[PBEsol+SOC] L12 triiron aluminide: DOS within ~0.2 eV of EF = 0.604 states/eV per atom, largest atomic spin magnetic moment = 2.278 μB, largest magnitude of the atomic orbital moment μL = 0.060 μB [measured: Fe3Al (phase not stated): ordered moment = 1.46 μB (for Fe, Fe_A site, simple-cubic sublattice, neutron diffraction)]